reactant adduct of the vapor-phase abstraction step IrCl3 + SiCl3 → IrCl2 + SiCl4, on the quartet potential energy surface / r²SCAN-D4//ωB97X-D3(BJ) (remark: not checked against measurements; strong spin-orbit coupling is left out) / enthalpy at 298 K relative to the separated reactants -205.7 kJ/mol
O2* on Ru(0001) bearing 3.1 pre-adsorbed N,N′-dimethylacetamidinate (Me-amd) ligands per nm², 1.59 nm² cell, Me-amd: N,N'-dimethylacetamidinate / RPBE//rev-vdW-DF2 (remark: the same calculation in rev-vdW-DF2 missed its lab check on clean surfaces) / adsorption energy (negative if bound) -1.51 eV
gaseous H2S2, name: disulfane / binary-encounter-Bethe (BEB) theory on G0W0 levels//ωB97X-D3(BJ) (remark: not checked against measurements) / electron energy at the peak of the ionization cross section 61 eV
bare wurtzite ZnO(10-10), ordered monolayer of the phosphonic acid C11H26NO3P (R-PO(OH)2 → RPO3H* + H*, R = 11-aminoundecyl, H* on a surface anion), 2.98 molecules per nm², 1 per cell / optB88-vdW on rev-vdW-DF2 geometries (remark: not checked against measurements) / reaction energy per molecule (from the uncoated surface and the gas, negative if favourable) -4.57 eV